Computed values

An O atom (bonded to Ru, and to Pd of the surface; one of 3 alike) of intact adsorbed RuO4 on pristine Pd(111) (adsorbed at a surface density of 0.95 × 10¹⁴ per cm²) was studied in r²SCAN on r²SCAN+rVV10 geometries, where its O Bader charge (ground state) equals -0.72 e, its final-state Bader charge of O, including the core-hole charge equals -0.56 e and its core-hole-induced increase in the adsorbate's Bader electron count (overestimates CT) equals 0.87.
Ta on Hf's site next to interstitial N in monoclinic HfO2 in P21/c (charge 0, on the O site with 3 Hf at 2.04 to 2.14 Å) was studied in DFT-r2SCAN, where its Bader effective charge of an individual O atom at a distance of 2.9 Å from the defect center equals -1.33 e, its Bader effective charge of an individual Hf atom at a distance of 3.0 Å from the defect center equals 2.61 e, its Bader effective charge of an individual O atom at a distance of 3.2 Å from the defect center equals -1.27 e, its Bader effective charge of an individual O atom at a distance of 3.3 Å from the defect center equals -1.29 e, its mean QTAIM charge q(O) of 2 atoms 3.4 Å from the centre of the defect equals -1.31 e and its Bader effective charge of an individual Hf atom at a distance of 3.6 Å from the defect center equals 2.66 e.